## polar orthorhombic (Pca21) HfO2 with Al on 6.25% of the cation sites, Ti on 3.12% of the cation sites and compensating vacancies on 1.56% of the O sites, stress-free, one quasi-random Hf29Al2TiO63 cell, uniform polarization reversal with the polar and spacer layers swapping roles
r²SCAN+rVV10 results
volume per cation site (at the transition state): 34.54 Å³
calculated band gap (at the transition state): 3.80 eV

## HfO2 (polar orthorhombic Pca2₁) doped with Fe on 12.5% of the cation sublattice and charge-balanced by vacancies on 3.12% of O sites, cell relaxed to zero stress, single Hf28Fe4O62 SQS, all units switched together via the tetragonal structure
r²SCAN+rVV10 results
volume per cation site (at the transition state): 32.98 Å³
calculated band gap (at the transition state): 1.90 eV

## Hf0.5Zr0.5O2 (polar orthorhombic Pca2₁) doped with Gd on 6.25% of the cation sublattice and charge-balanced by vacancies on 1.56% of O sites, (111) thin film under -3% biaxial strain, one quasirandom Hf15Zr15Gd2O63 supercell
r²SCAN+rVV10 results
volume per cation site: 32.88 Å³
mean polar displacement of the anions from their fluorite sites: 0.279 Å
mean in-plane stress (positive if tensile): -12.4 GPa

## polar orthorhombic (Pca21) ZrO2 with Ce on 6.25% of the cation sites, (111) thin film under -3% biaxial strain, one quasirandom Zr30Ce2O64 supercell
r²SCAN+rVV10 results
volume per cation site: 33.27 Å³
mean polar displacement of the anions from their fluorite sites: 0.289 Å
mean in-plane stress (positive if tensile): -12.4 GPa

## wurtzite Zn0.67Mg0.33O with substitutional Li on 4.17% of cations, charge-compensated by O vacancies on 2.08% of the O sublattice, stress-free, Zn30Mg16Li2O47 SQS supercell, one configuration
r²SCAN+rVV10 results
volume per cation site: 23.48 Å³
c/a ratio: 1.585
mean internal parameter u: 0.3860

## AlN:Yb (33.3 cat%), layered hexagonal structure with the layers fixed flat, stress-free, Al32Yb16N48 SQS supercell, one configuration
r²SCAN+rVV10 results
volume per cation site: 23.62 Å³
c/a ratio: 1.283

## non-polar orthorhombic (Pbcn) HfO2 with Sn on 6.25% of the cation sites, stress-free, one quasi-random Hf30Sn2O64 cell
r²SCAN+rVV10 results
volume per cation site: 36.36 Å³

## rock salt-type AlN:Y (33.3% of cations), stress-free, Al32Y16N48 SQS supercell, one configuration
r²SCAN+rVV10 results
volume per cation site: 22.14 Å³